DFT results

compound	case	theory	N(E) within ~0.2 eV of E_F [states/eV per atom]
tetragonal WB	uniaxial [001] strain of -4.5%	LDA	0.305